Within rev-vdW-DF2//r2SCAN+rVV10, the etch step (*O)2SiF(OH) + HF(g) + H2O(g) → (*O)SiF2(OH) + *OH + H2O(g) (HF breaking the Si-O back bond, with H2O as the proton's relay) on OH-covered amorphous SiO2 (4.1 nm⁻²) (initial Si site coordination: 1 F at 1.59 Å + 3 O at 1.59/1.61/1.63 Å, A_cell = 1.45 nm²) (remark: r2SCAN+rVV10 missed its lab check on barriers; one patch of a glass that a learned potential made; one site of one small amorphous model; the reference surface relaxed to a lower form; the surface is metastable, as it has a lower form) is found to have a forward activation barrier from an intermediate state of 0.44 eV, an energy of the transition state relative to the isolated reactants of -0.75 eV and a reverse activation energy from an intermediate of 0.37 eV. the aqueous oxidation of the Si-H bond of SiH(SiH3)2-H (a cluster model of silicon) by H2O2 with H3O⁺ (3 more explicit waters, c(etchant) = 1 mol/L, etchant preassembled, oxidation in one step) was studied in r2SCAN-D4/SMD//B3LYP-D4 (remark: this method missed its lab check; the change with temperature is unreliable), where its log10(k_Eyring/s⁻¹) per bond at 80 °C with 1 mol/L pre-associated etchant equals -1.3. Ir at the Ga position (Ir_Ga) in InGaZnO4 in P2/m, no. 10 (Ga and Zn ordered in rows, charge +1, spin 1/2, about Cs symmetry, nucleus: Ir with 5 O at 1.89 to 2.06 Å, part of the defect and with the most spin) was studied in DD-PBE0 on HSE06 geometries, where its N↑ − N↓ in the atom's Voronoi cell equals 0.654 electrons. Within r2SCAN-D4//ωB97X-D3(BJ), the loss of NH2 from Ta(NH2)2 to give Ta(NH2) in the gas phase (remark: not checked against measurements) is found to have a BDE(0 K) of 4.29 eV.